Task: estimate the one-shot HSE06 on r2SCAN+rVV10 orbitals and geometries result for a substrate-free HfO₂ film with a thickness of 5 cation layers, cut parallel to the (111) plane of the polar Pca21 crystal (polar c axis, 1 O adsorbed as peroxide per 45 Å² cell on each surface) (remark: not checked against measurements; the k-mesh can miss a band edge).
Answer: ionization energy at the positive polar face 5.34 eV, IP on the negative side of the polarization 7.85 eV, electron affinity (positive polarization face) 2.29 eV, electron affinity of the negative polar surface 4.80 eV and calculated energy band gap (counting any surface states) 3.0 eV

Q: What does r2SCAN+rVV10 give for a free-standing (112) slab of tetragonal (P42/nmc) ZrO₂ with 8 cation layers (indexed in a 3.6 × 3.6 × 5.2 Å basis, double-sided HCl adsorption, 3 per side per 37 Å² cell) (remark: the same calculation in HSE06 missed its lab check; it may have no barrier to the lower form; sensitive to the arrangement of H; only metastable; the k-mesh can miss a band edge)?
A: The depth of the bulk valence band maximum below the average of the two surface vacuum levels is 8.79 eV.

Q: What does r2SCAN+rVV10 give for a free-standing (001) film of 6 cation layers cut from polar orthorhombic (Pca21) Hf0.5Zr0.5O2 (polar axis c, Hf and Zr in alternate planes, with 1 × (O replaced by 2 F) on each face per 26 Å² cell, faces named by its polarization as cut) (remark: not checked against measurements; the film left that phase as it relaxed, and what it became depends on the search; the k-mesh can miss a band edge)?
A: The ionization energy at the positive polar face is 7.69 eV, the IP on the negative side of the polarization is 7.85 eV, the electron affinity (positive polarization face) is 3.56 eV, the electron affinity of the negative polar surface is 3.72 eV and the calculated energy band gap (counting any surface states) is 4.1 eV.